Simulation summary

H–O bond scission of OH* to H* + O* over the N/Ti termination of TiN(100) / harmonic transition-state theory on RPBE//rev-vdW-DF2 / log₁₀ of the forward rate constant k_f (s⁻¹) at 200 °C: 0.8 / log₁₀ of the forward rate constant k_f (s⁻¹) at 300 °C: 2.7 / log₁₀ of the forward rate constant k_f (s⁻¹) at 400 °C: 4.1 / log10(k_rev/s⁻¹) at 300 °C, per site at unit coverages: 5.9
elementary step Hf(NH2)Cl* → Hf(NH)Cl* + H* at the Hf/N-terminated (100) surface of HfN / harmonic transition-state theory on RPBE//rev-vdW-DF2 (remark: the program warned about an electronic state; the barrier may be too low, as DFT didn't follow the whole path) / log₁₀ of the forward rate constant k_f (s⁻¹) at 200 °C: 5.5 / log₁₀ of the forward rate constant k_f (s⁻¹) at 300 °C: 6.8 / log₁₀ of the forward rate constant k_f (s⁻¹) at 400 °C: 7.7 / log10(k_rev/s⁻¹) at 300 °C, per site at unit coverages: 1.5